First-principles data

Task: estimate the r2SCAN ΔSCF on r2SCAN+rVV10 geometries result for a surface Al atom (bonded to 5 O, and to O of the adsorbate; 0.3 Å below the adsorbate-free surface's top heavy atom; one of 2 alike) beside intact adsorbed acetylacetone (enol) on bare α-Al2O3(1-102) (coverage 0.82 per nm²) (remark: its calibration, in a metal, may not carry over; at best metastable, as a reacted form is lower).
Answer: E<sub>B</sub>(Al 2p3/2) (adsorbate-free surface E<sub>vac</sub> = 0, calibrated to one experimental line) 79.32 eV

Q: What does r2SCAN ΔSCF on r2SCAN+rVV10 geometries give for a surface Al atom (bonded to 6 Al, and to Cl and W of the adsorbate; 0.3 Å above the adsorbate-free surface's top heavy atom) beside the adsorbed product of the step WCl5 → WCl4* + Cl* on adsorbate-free Al(111) (surface coverage 0.91 nm⁻²) (remark: its lab check passed, but had no case like this; the product may have lower forms)?
A: The Al 2p3/2 core-level binding energy (CLBE, Fermi-level reference, aligned to one measured peak) is 73.20 eV, the Al 2p3/2 BE shift from the substrate signal is 0.55 eV, the Al 2p3/2 initial-state shift vs. the substrate line is 0.50 eV and the final-state (screening) contribution to the Al 2p3/2 binding energy shift from the substrate line is 0.05 eV.

Q: What does PBEsol ΔSCF on r2SCAN+rVV10 geometries give for a surface Al atom (bonded to 3 N and F; 1.8 Å below the adsorbate-free surface's top heavy atom; one of 2 alike) beside intact adsorbed PH3 on AlN(0001), with three F for every four top Al atoms (coverage 1.00 per nm²) (remark: its lab check passed, but had no case like this; the slab has an unscreened polarization field; the slab's own field lowers the top's lines by roughly 0.55 eV against the substrate's; its calibration, in a metal, may not carry over; a bond of the surface opens)?
A: The E<sub>B</sub>(Al 2p3/2) (adsorbate-free surface E<sub>vac</sub> = 0, calibrated to one experimental line) is 80.74 eV.